Calculated properties

Calculations on Sn at the Ga position in tetragonal BaMgGa [P4/nmm, No. 129] (sublattice concentration 1/8) with hybrid DFT (HSE06) (remark: doubtful: it includes the strain energy of another functional's geometry) yield a substitutional energy of -0.88 eV.
With vdW-DF2, we obtain for In at the Sn position (site 2 of 2) in monoclinic SrCa3Sn4O12 [Pm, No. 6] (sublattice concentration 1/8) (remark: doubtful: it includes the strain energy of another functional's geometry) a substitutional energy of 1.88 eV.